First-principles data

* BaSrTi2O6 [P4mm], neutral Ti vacancy (6-fold site), 30-atom cell: rev-vdW-DF2 (remark: doubtful: the moment doesn't fit the electron count, so bands are partly filled on this k-mesh) theoretical maximum gap around the Fermi energy 1.379 eV, theoretical energy of the lowest unoccupied state relative to the highest occupied state 0.000 eV; vs expt.: Ba0.5Sr0.5TiO3 (alloy, Pm-3m): optical gap 3.05 eV (film, spin-coated at 5500 rpm on Si, annealed at 850 C, Tauc plot from reflectance)
* BiIn2SbTe6, sheet: PBE cell parameter a 4.350 angstrom, lattice constant b 7.470 angstrom, average nearest-neighbor distance 3.000 angstrom, thickness excluding van der Waals radii 7.308 angstrom, average nearest-neighbor distance around In (CN = 6) 3.051 angstrom
* Cs2InAlBr2Cl4 [I4/mmm]: PBEsol electron effective mass m* 0.38 m₀
* GaTeCl [Pnnm]: r²SCAN+D3(BJ) theoretical E$_{g}$ (direct) 2.696 eV
* (110)-oriented HfZrN$_{2}$ surface [P4/mmm], 4.6 Å thick film: PBE average nearest-neighbor distance 2.230 angstrom, extent of the slab's atomic coordinates along the surface normal 2.352 angstrom, min. internuclear distance 2.208 angstrom
* (11-20)-oriented MgZnO$_{2}$ surface [P3m1], 6.6 Å thick film: HSE06@PBE CBM depth below vacuum 3.43 eV
* V2MoRu [Fm-3m], (110) surface, 6.4 Å film: r²SCAN (remark: doubtful: the k-mesh, or the interpolation on it, may be too coarse) density of states within about 0.2 eV of the Fermi energy 0.757 states/eV per atom
* trigonal Mo2SSeTe2 [P3m1], bismuth-on-tellurium substitution (Bi_{Te}) (site 1 of 2), 1 out of 8: PBE+D3(BJ) cell parameter a 3.367 angstrom, cell length c 12.88 angstrom, average distance from the impurity site to the 3 nearest atoms 2.880 angstrom, relative variation of the volume per atom 0.237 %
* silicon carbide [I-4m2], biaxially strained by +1% in the (001) plane: PBEsol0 theoretical maximum gap around the Fermi energy 2.724 eV, theoretical energy of the lowest unoccupied state relative to the highest occupied state 2.724 eV; vs expt.: unstrained SiC (4H, P63mc): band gap 3.2 eV (298 K)
* orthorhombic tridymite (silica) [C222$_{1}$], (110) surface plane, 13.2 Å thick film: MACE-MPA-0 (machine-learned potential) surface energy 1.69 J/m²; vs expt.: SiO2 (amorphous): mean surface energy 0.27 J/m² (surface enthalpy)
* Ag$_{3}$Li$_{3}$Ga$_{2}$ [P-6m2], In replacing Ag, sublattice concentration 1/9: PBE (remark: doubtful: it includes the strain energy of another functional's geometry) energy of substitution -0.01 eV
* (100)-oriented HZO surface [Pmmn], 7.1 Å thick film: WC CBM depth below vacuum 2.17 eV
* Ga$_{4}$As$_{3}$Sb [Amm2], neutral vacant As site (site 1 of 2), 32-site supercell, all Δμ = 0 relative to the elemental phases: optB88-vdW (remark: doubtful: it includes the strain energy of another functional's geometry) E$_{form}$ 1.96 eV
* Hf$_{2}$GeSiO$_{8}$ [Imm2]: MACE-MPA-0 (machine-learned potential) max. Γ phonon freq. (computed cell) 839.8 cm^-1
* (11-20)-oriented InAlN$_{2}$ surface [P3m1], 10.0 Å thick film: PBE+D3 CBM depth below vacuum 4.30 eV
* GeSb$_{2}$STe$_{3}$ [R3m]: rev-vdW-DF2 enthalpy of formation -0.15 eV atom⁻¹